First-principles data

When a (001) superlattice of rock-salt MgO and ZnO (3 and 1 cation planes in turn, stress-free, space group P4/mmm, pseudocubic axes a ≤ b) is calculated with PBEsol on r²SCAN+rVV10 geometries (remark: not checked against measurements), the avg. Mg Born effective charge (BEC, aa component) is 1.97 e, the average Mg Born charge Z* parallel to b is 1.97 e, the mean cc component of the Born effective charge tensor of Mg is 2.06 e, the avg. Zn Born effective charge (BEC, aa component) is 2.35 e, the average Zn Born charge Z* parallel to b is 2.35 e and the mean cc component of the Born effective charge tensor of Zn is 2.08 e.